Computed values

crystal; symmetry; system; functional; remark; result; expt.
K₄O₅W; No. 79; +2% biaxial strain in the (110) plane; DFT-HSE06; -; "computed smallest direct gap 4.649 eV; energy relative to the unstrained cell 0.400 meV/atom; mean in-plane stress, positive in tension 0.346 GPa"; -
Cl₅STl₂V; No. 107; -; DFT (LDA); -; computed smallest direct gap 0.661 eV; -
I₄Si; No. 121; -; HSE06+D3; -; computed smallest direct gap 3.855 eV; -
GaLiO₄Zn₂; No. 121; -; DFT-r2SCAN; -; computed smallest direct gap 2.330 eV; -
F₆S; No. 229; at 6 GPa; HSE06+D3; -; computed smallest direct gap 9.526 eV; -
27H-SiC; P3m1; +1% biaxial strain in the (0001) plane, other dimensions held; DFT-r2SCAN; -; computed smallest direct gap 3.479 eV; unstrained SiC (cubic, F-43m): smallest direct gap 6.0 eV (300 K)
CGe₃Si₆; No. 160; +2% biaxial strain in the (0001) plane; GFN1-xTB (tight binding); doubtful: the gap is so narrow that the bands may be crossed or inverted; computed smallest direct gap 0.129 eV; -
C₂₂H₁₂N₂O₂S; No. 2; at 2 GPa; HSE06+D3(BJ); -; computed smallest direct gap 1.289 eV; -
Ba₃O₉Ti₂Zr; No. 25; at 3 GPa; DFT-r2SCAN; -; computed smallest direct gap 2.961 eV; -
BaNiO₃; No. 186; -; DFT-r2SCAN; -; computed smallest direct gap 1.704 eV; -
S₄Se₂Sn₂Ti; No. 12; -; r2SCAN+rVV10; -; computed smallest direct gap 0.559 eV; -
LuSiNO2; Imma; on the lattice of LuTiNO2; B1WC; -; "computed smallest direct gap 2.644 eV; median energy of the optical transitions 8.860 eV"; -
AlGeLiO₆Si; No. 3; +1% biaxial strain in the (010) plane; GW (G0W0@HSE06); -; computed smallest direct gap 8.170 eV; -
Br₁₀CsP₂Rb₃; No. 25; at 1.5 GPa; DFT-HSE06; -; "computed smallest direct gap 3.304 eV; hole mass (harmonic mean over directions) 1.467 m_e"; -
MgZn2HgSTe3; Pm; -; M06-2X; -; computed smallest direct gap 3.498 eV; -
H₁₀N₂Si₅Te₂; No. 15; at 6 GPa; rVV10; -; computed smallest direct gap 1.870 eV; -